First-principles data

r2SCAN+rVV10 run on a 6-atom Ru cluster on fluorinated α-Al2O3(0001), with 15.3 bridging F per nm², lowest heaped or upright form finished: min. d(Ru–Ru), intracluster = 2.22 angstrom, min. distance to a surface fluorine atom = 2.60 angstrom, net Bader charge of the cluster = 0.08 e, Σm_Hirshfeld over the cluster atoms (spin only) = 4.1 Bohr magnetons, energy to detach the cluster from the support with its shape held frozen (positive if bound) = 0.77 eV